Na5AgSb2S6 (#6) by derived from a calculation of effective masses (r2SCAN on HSE06's structure, without spin-orbit coupling) => mean effective mass ratio max(m_e*, m_h*)/min(m_e*, m_h*) 1.90